vdW-DF-cx gives Mg4Pt4ZnIn3 (P-43m) (remark: doubtful: it includes the strain energy of another functional's geometry) a mixing energy relative to MgPtIn and MgPtZn in the F-43m structure of 11.99 meV per atom.